Calculated properties

- NiCu15 (P-6m2), He in an interstitial position: DFT (r2SCAN) He binding energy (one added atom) -3.97 eV, volume occupied by a single inserted He atom 9.6 Å3, change in the cell's net magnetic moment due to a single helium interstitial 0.00 μ_B
- L12 Ni3Ge, He in an interstitial position: DFT (r2SCAN) He binding energy (one added atom) -4.83 eV, volume occupied by a single inserted He atom 9.3 Å3, change in the cell's net magnetic moment due to a single helium interstitial -1.53 μ_B
- GaTi3N2 (P63/mmc), interstitial He: DFT (r2SCAN) He binding energy (one added atom) -3.04 eV, volume occupied by a single inserted He atom 5.5 Å3, change in the cell's net magnetic moment due to a single helium interstitial 0.00 μ_B
- Ta6S (P-1), interstitial He: DFT (r2SCAN) He binding energy (one added atom) -2.98 eV, volume occupied by a single inserted He atom 5.9 Å3, change in the cell's net magnetic moment due to a single helium interstitial 0.00 μ_B
- Zr5CN4 (R-3m), He in an interstitial position: DFT (r2SCAN) He binding energy (one added atom) -3.85 eV, volume occupied by a single inserted He atom 5.2 Å3, change in the cell's net magnetic moment due to a single helium interstitial 0.00 μ_B
- Ta3AlC (Cmcm), interstitial He: DFT (r2SCAN) He binding energy (one added atom) -4.26 eV, volume occupied by a single inserted He atom 4.6 Å3, change in the cell's net magnetic moment due to a single helium interstitial 0.00 μ_B
- Zr3PbO (Cmcm), He in an interstitial position: DFT (r2SCAN) He binding energy (one added atom) -2.62 eV, volume occupied by a single inserted He atom 8.8 Å3, change in the cell's net magnetic moment due to a single helium interstitial 0.00 μ_B
- MoZn7 (Fm-3m), He in an interstitial position: DFT (r2SCAN) (remark: with one Zn atom pushed out of its site, with the framework broken) He binding energy (one added atom) -2.32 eV
- rock-salt tin monoarsenide (Fm-3m), He in an interstitial position: DFT (r2SCAN) (remark: in a cell of 16 atoms) He binding energy (one added atom) -1.25 eV, volume occupied by a single inserted He atom 53.7 Å3
- NiAs-type vanadium monophosphide (P63/mmc), He in an interstitial position: DFT (r2SCAN) He binding energy (one added atom) -3.74 eV, volume occupied by a single inserted He atom 11.9 Å3, change in the cell's net magnetic moment due to a single helium interstitial 0.13 μ_B
- La2C2Se (C2/c), He in an interstitial position: DFT (PBEsol) He binding energy (one added atom) -1.06 eV, volume occupied by a single inserted He atom 6.3 Å3, change in the cell's net magnetic moment due to a single helium interstitial 0.00 μ_B
- Ti2Ni3Si (P63/mmc), He in an interstitial position: DFT (r2SCAN) He binding energy (one added atom) -3.35 eV, volume occupied by a single inserted He atom 6.5 Å3, change in the cell's net magnetic moment due to a single helium interstitial 0.21 μ_B
- SrCaYRuO6 (Pc), He in an interstitial position: DFT (r2SCAN) He binding energy (one added atom) -1.20 eV, volume occupied by a single inserted He atom 3.9 Å3, change in the cell's net magnetic moment due to a single helium interstitial 0.00 μ_B
- Sc3ZrN3 (I-43m), He in an interstitial position: DFT (r2SCAN) (remark: in a cell of 28 atoms) He binding energy (one added atom) -2.36 eV, volume occupied by a single inserted He atom 4.8 Å3
- ZrTiN2 (R-3m), He in an interstitial position: DFT (r2SCAN) He binding energy (one added atom) -4.26 eV, volume occupied by a single inserted He atom 6.9 Å3, change in the cell's net magnetic moment due to a single helium interstitial 0.00 μ_B
- AlRuO4 (P21/c), He in an interstitial position: DFT (r2SCAN) He binding energy (one added atom) -2.13 eV, volume occupied by a single inserted He atom 3.2 Å3, change in the cell's net magnetic moment due to a single helium interstitial 0.00 μ_B
- dihafnium selenide (Hf2Se) (P63/mmc), He in an interstitial position: DFT (r2SCAN) He binding energy (one added atom) -2.92 eV, volume occupied by a single inserted He atom 7.7 Å3, change in the cell's net magnetic moment due to a single helium interstitial 0.00 μ_B
- diniobium trioxide (Nb2O3) (C2/c), He in an interstitial position: DFT (r2SCAN) (remark: in a cell of 20 atoms) He binding energy (one added atom) -1.63 eV, volume occupied by a single inserted He atom 4.2 Å3
- Ni2Si (Pnma), interstitial He: DFT (r2SCAN) He binding energy (one added atom) -4.62 eV, volume occupied by a single inserted He atom 12.8 Å3, change in the cell's net magnetic moment due to a single helium interstitial 0.00 μ_B
- Y4ZrN5 (I4/m), interstitial He: DFT (LDA) He binding energy (one added atom) -2.20 eV, volume occupied by a single inserted He atom 4.1 Å3, change in the cell's net magnetic moment due to a single helium interstitial 0.00 μ_B
- Sc2Ti2N3 (C2/m), He in an interstitial position: DFT (r2SCAN) He binding energy (one added atom) -2.38 eV, volume occupied by a single inserted He atom 3.1 Å3, change in the cell's net magnetic moment due to a single helium interstitial 0.00 μ_B
- Co2AlSi2 (P-3m1), He in an interstitial position: DFT (r2SCAN) He binding energy (one added atom) -1.98 eV, volume occupied by a single inserted He atom 3.8 Å3, change in the cell's net magnetic moment due to a single helium interstitial 0.00 μ_B
- LaNi2ZnAl4 (Immm), He in an interstitial position: DFT (r2SCAN) He binding energy (one added atom) -2.17 eV, volume occupied by a single inserted He atom 9.4 Å3, change in the cell's net magnetic moment due to a single helium interstitial 0.00 μ_B
- Mo5B3 (I4/mcm), He in an interstitial position: DFT (r2SCAN) He binding energy (one added atom) -5.13 eV, volume occupied by a single inserted He atom 5.0 Å3, change in the cell's net magnetic moment due to a single helium interstitial 0.00 μ_B
- Gd3Al5O12 garnet, He in an interstitial position: DFT (r2SCAN) He binding energy (one added atom) -1.58 eV, volume occupied by a single inserted He atom 3.4 Å3, change in the cell's net magnetic moment due to a single helium interstitial 0.00 μ_B